* α-cristobalite SiO₂ (101) with silanol number αOH = 4.9 nm⁻² (single silanols), surface O atom (bonded to H and Si, and to Zr of the adsorbate; level with the adsorbate-free surface's top heavy atom) beside intact adsorbed ZrI4, at a coverage of 0.61/nm²: r²SCAN on r²SCAN+rVV10 geometries initial-state Bader charge of O (no core hole) -1.51 e, QTAIM charge of O in the presence of the core hole, including the hole's charge -1.09 e